First-principles data

compound, case, method, remark, result
a-SiO2 with an OH site density of 4.1 sites/nm², "reaction O-H* + Hf(OtBu)4 → O-Hf(OtBu)3* + tBuOH (Hf(OtBu)4 = tetrakis(tert-butoxo)hafnium) at a full inhibitor layer of butylphosphonic acid (bound by BuPO3H2 + OH* → PC4H10O3* + H2O; 3.4 per nm²), 10 Pa gas pressure, 1.45 nm² cell", transition-state theory on ωB97M-V//r²SCAN+rVV10, "not checked against measurements; crowded by its periodic images; from a constrained structure, not a true saddle; one patch of a glass that a learned potential made; other bonds change too; the slab has a lower form; with estimated vibrations", "log10 k_fwd (k_fwd in s⁻¹, adsorbed reactant) at 250 °C -52.2"
"amorphous Si3N4, surface groups: 4.3 NH2/nm² + 4.3 NH/nm²", "reaction [C2F3O2]* + Ru(EtCp)2 → EtCp* + [C2F3O2]Ru(EtCp) (Ru(EtCp)2 = bis(ethylcyclopentadienyl)ruthenium) at a full inhibitor layer of CF3COOH (bound by CF3COOH + NH2* → C2O2F3* + NH3; 3.4 per nm²), less one molecule per cell,, 10 Pa gas pressure, 1.16 nm² cell", transition-state theory on ωB97M-V//r²SCAN+rVV10, "not checked against measurements; from a constrained structure, not a true saddle; its edge-sharing tetrahedra may be unusually reactive; one patch of a glass that a learned potential made; the slab has a lower form; with estimated vibrations", "log10 k_fwd (k_fwd in s⁻¹, adsorbed reactant) at 250 °C -35.6"
a-TiO2 with an OH site density of 4.1 sites/nm², "reaction BuPO3H2 → O2P(OH)Bu* + H* (by O-H scission; BuPO3H2 = butylphosphonic acid), 10 Pa gas pressure, 1.46 nm² cell", transition-state theory on rev-vdW-DF2//r²SCAN+rVV10, this method missed its lab check on sticking probabilities; one patch of a glass that a learned potential made, "log10 k_fwd (k_fwd in s⁻¹, adsorbed reactant) at 250 °C 10.1"
a-Al2O3 with an OH site density of 7.2 sites/nm², "reaction MoCp2H2 → MoH(C5H5)2* + H* (MoCp2H2 = bis(cyclopentadienyl)dihydridomolybdenum), 10 Pa gas pressure, 1.11 nm² cell", transition-state theory on optB88-vdW//r²SCAN+rVV10, r2SCAN+rVV10 missed its lab check on sticking probabilities; one patch of a glass that a learned potential made; the slab has a lower form; with estimated vibrations, "log10 k_fwd (k_fwd in s⁻¹, adsorbed reactant) at 250 °C -5.5"
pristine Ru(0001), "reaction [CH3O3S]* + Ru(EtCp)2 → EtCp* + [CH3O3S]Ru(EtCp)* (Ru(EtCp)2 = bis(ethylcyclopentadienyl)ruthenium) at a full inhibitor layer of methanesulfonic acid (bound by MeSO3H → CH3SO3* + ½ H2; 5.7 per nm²), 10 Pa gas pressure, 1.57 nm² cell", transition-state theory on optB88-vdW//r²SCAN+rVV10, "not checked against measurements; a surface atom is drawn up, over an unknown barrier; an inhibitor lifts off the surface, over an unknown barrier; from a constrained structure, not a true saddle; includes a rearrangement of the surface; its electronic state is in doubt; with estimated vibrations", "log10 k_fwd (k_fwd in s⁻¹, adsorbed reactant) at 250 °C -53.1"
amorphous HfO2 with 6.7 OH per nm², "reaction AlMe3 → AlMe2* + Me* (AlMe3 = trimethylaluminium), 1.19 nm² cell, gas at 10 Pa", transition-state theory on ωB97M-V//r²SCAN+rVV10, r2SCAN+rVV10 missed its lab check on sticking probabilities; one patch of a glass that a learned potential made; with estimated vibrations, "log10 k_fwd (k_fwd in s⁻¹, adsorbed reactant) at 250 °C 6.6"
pristine Cu(111), "reaction Ru(tmm)(CO)3 → Ru(tmm)(CO)2* + CO* (Ru(tmm)(CO)3 = tricarbonyl(trimethylenemethane)ruthenium) at a full inhibitor layer of methanesulfonic acid (bound by MeSO3H → CH3SO3* + ½ H2; 5.4 per nm²), 10 Pa gas pressure, 1.48 nm² cell", transition-state theory on optB88-vdW//r²SCAN+rVV10, "not checked against measurements; a higher saddle may lie on the way; a surface atom is drawn up, over an unknown barrier; an unconfirmed saddle; the inhibitors move aside, over an unknown barrier; the reference layer relaxed to a lower form; with estimated vibrations", "log10 k_fwd (k_fwd in s⁻¹, adsorbed reactant) at 250 °C -2.5"
pristine Mo(110), "reaction [C2H5S]* + MoO2Cl2 → Cl* + [C2H5S]MoO2Cl* at a full inhibitor layer of ethanethiol (bound by EtSH → C2H5S* + ½ H2; 5.9 per nm²), 10 Pa gas pressure, 1.54 nm² cell", transition-state theory on optB88-vdW//r²SCAN+rVV10, "not checked against measurements; from a constrained structure, not a true saddle; its electronic state is in doubt; the adsorbed precursor is ionized, so this holds only at about one per cell; the top may be a constrained point on the way into the layer; with estimated vibrations", "log10 k_fwd (k_fwd in s⁻¹, adsorbed reactant) at 400 °C 1.6"